Calculated properties

When an In atom (neighbours O at 2.08, 2.26, 2.27, 2.28 and 2.31 Å; H at 1.83 Å; nearest metal Ga at 3.22 Å; 1.83 Å from the defect) at interstitial H (charge -1; as H on metal; nearest metals In at 1.8 Å, In at 2.2 Å, Ga at 2.7 Å, Zn at 2.8 Å and Ga at 2.9 Å) in amorphous oxide with a metal composition of In:Ga:Zn = 2:1:2 is calculated with r2SCAN (remark: such values missed their lab check, which had only other elements; a learned potential made the glass; usually not the lowest form at this charge), the ¹¹⁵In C_Q is -205 MHz and the η (EFG) is 0.79.
We ran RPBE//r2SCAN+rVV10 on the ligand transfer F* + AlH(CH3)2 → H* + AlF(CH3)2, which hands H to a top Al atom (originally bonded to 4 F and 2 O) on amorphous AlOF (1.39 nm² cell) (remark: not checked against measurements; one site of one small amorphous model; the ligand ends on another atom; the starting site has a lower form) and found that its energy change from the most tightly bound state found to the separated products is 0.98 eV.
When an adlayer of chd on Al/Ru-terminated RuAl(110) (1.01 nm² cell, chd: 1,3-cyclohexadiene) is calculated with rev-vdW-DF2, the work function Φ at 1.0 nm⁻² is 4.23 eV, the average Bader charge per adsorbate at a coverage of 1.0 nm⁻² is -0.46 e, the work function Φ at 2.0 nm⁻² is 3.78 eV, the average Bader charge per adsorbate at a coverage of 2.0 nm⁻² is -0.50 e, the work function Φ at 3.0 nm⁻² is 3.60 eV and the average Bader charge per adsorbate at a coverage of 3.0 nm⁻² is -0.69 e.
When the reaction CHCHCCHCH* + O* → CHCHCCHC* + OH* on Rh(100) is calculated with r2SCAN+rVV10//rev-vdW-DF2 (remark: the same calculation in rev-vdW-DF2 missed its lab check), the Ea relative to separately adsorbed reactants is 0.85 eV.
When a C atom (in C6H16NSi; bonded to 2 H, N and C; one of 2 alike) of the adsorbed product of the step O-H* + SiMe3(NEt2) → O-SiMe2(NEt2)* + CH4 on amorphous SiO2 with 4.1 OH per nm² (coverage 0.69 per nm²) is calculated with PBEsol ΔSCF on r2SCAN+rVV10 geometries (remark: not checked against measurements; one small patch, and a learned potential made the glass; the surface is metastable, as it has a lower form; the product may have lower forms), the core-level C 1s binding-energy shift (relative to C bonded to 2 H, N and C in gaseous SiMe3(NEt2)) is -0.12 eV.
When La on Sr's site next to a vacancy of Ti in tetragonal SrTiO3 [I4/mcm] (charge -3, atom: O with 1 Ti at 1.80 Å, 1 La at 2.51 Å and 3 Sr at 2.52 to 2.84 Å, 2.1 Å from the defect) is calculated with r2SCAN, the ground-state q_Bader(O) is -1.22 e and the O Bader charge variation ΔQ with respect to the perfect lattice is 0.09 e.
We ran PBEsol on r2SCAN geometries on Mo diffusing by the vacancy mechanism in IrAl [Pm-3m] (substitutional on the Ir site, paired with V_Ir) (remark: not checked against measurements; may not be converged with the cell's size; a structure wasn't relaxed in its final electronic state) and found that its binding energy of the solute–vacancy pair (positive values mean binding) is -0.33 eV.
We ran optB88-vdW on rev-vdW-DF2 geometries on an ordered monolayer of the sulfonic acid C6H6O3S (R-SO3H → RSO3* + ½ H2, R = phenyl) on pristine (110) facet of Ta (2-molecule cell, 5.21 molecules/nm²) (remark: not checked against measurements; a packing with broken molecules is lower, so the layer may not last) and found that its monolayer formation energy per molecule from the uncoated substrate and the vapor (negative values favorable) is -2.63 eV.
We ran r2SCAN+rVV10 on the reaction Co(CO)* + CO(g) → Co(CO)2* at the added Co atom (originally bonded to 4 Cl) on CoCl2(10-14) slab with one more CoCl2 unit (1.49 nm^2 surface supercell) (remark: not checked against measurements) and found that its ΔE of ligand uptake is -0.95 eV.
We ran HSE06 on Y on La's site next to Zr on La's site in hexagonal La2O3 [P-3m1] (charge 0, spin 1/2, about Cs symmetry, nucleus: La with 7 O at 2.38 to 2.68 Å, 4.0 Å from the atom with the most spin, mean of 2 alike) (remark: this charge is never the stable one; the isotropic part lacks core polarization) and found that its lanthanum-139 principal hyperfine constant closest to zero is 15.7 MHz, its intermediate-magnitude principal value of the HFC tensor A(¹³⁹La) is 16.5 MHz and its eigenvalue of the ¹³⁹La hyperfine interaction tensor with the largest absolute value is 17.4 MHz.
When an ordered monolayer of the amine C18H39N (R-NH2 → RNH2*, R = octadecyl) on clean β-Ga2O3(010) slab (2-molecule cell, 2.91 molecules/nm²) is calculated with optB88-vdW on rev-vdW-DF2 geometries (remark: this kind of calculation missed its lab check; such changes were mostly too negative; includes a rearrangement of the surface), the work function change upon coating (vacuum level shift, no band bending) is -1.78 eV.
When randomly placed Mn atoms on Ru sites in Ru [P63/mmc] (3.1 per 100 lattice sites, begun with parallel moments) is calculated with PBEsol, the shortest Mn–Mn distance is 2.55 Å, the minimum Mn–Ru nearest-neighbor distance is 2.55 Å and the shortest Ru–Ru distance is 2.57 Å.